## YCuP in I4$_{1}$md, No. 109
r2SCAN+SOC results
D(E) averaged from about 0.4 eV below to about 0.4 eV above E$_{F}$: 0.378 states/eV per atom

## Zr3Ta2C5 in C2/m, (100) surface, 9.3 Å film
r2SCAN+SOC results
D(E) averaged from about 0.2 eV below to about 0.2 eV above E$_{F}$: 0.496 states/eV per atom

## FeCoPd$_{2}$ in I4/mmm, No. 139
DFT-HSE06 results
total magnetic moment per atom: 1.56 μB/atom

## GeC$_{3}$ in P$\bar{4}$m2, No. 115
DFT (LDA) results
isotropic shear modulus μ (Hill approximation): 258.4 GPa
E$_{VRH}$: 593.9 GPa
Poisson's ratio from the Hill-averaged bulk and shear moduli: 0.149
polycrystalline P-wave velocity: 10.71 km s⁻¹
transverse elastic wave velocity in the polycrystal: 6.878 km s⁻¹
Debye temperature (elastic): 1113 K